Computed values

| Crystal | Case | Theory | Remark | Mean nearest-neighbor distance of S [Å] | Displacement of S from the lattice site [Å] | Mean nearest-neighbor distance of the replaced atom in the undoped host [Å] |
|---|---|---|---|---|---|---|
| AlAs (F-43m) with S on 1.56% of the As sites (3.4×10²⁰ cm⁻³) | periodic array of neutral dopants, at the undoped r2SCAN lattice, site symmetry -43m | DFT-r2SCAN | not checked against measurements | 2.476 | 0.00 | 2.459 |